Simulation summary

Task: estimate the r²SCAN+rVV10 result for the reaction Si-O + H2O → Si-OH + H-O of one molecule with one Si-O bond in a-Na2Si2O5 (mean over 3 typical bonds) (remark: barely checked against measurements; a learned potential made the glass; probably about 0.2 eV too low, to judge by coupled cluster on molecules; the search is unsure in glasses with a metal; at some sites the attacked bond doesn't fully break; includes the molecule's move from another atom, where it may react more easily; at some sites a higher saddle may lie on the way).
Answer: ΔE‡ relative to the molecule's lowest minimum beside the bond 1.52 eV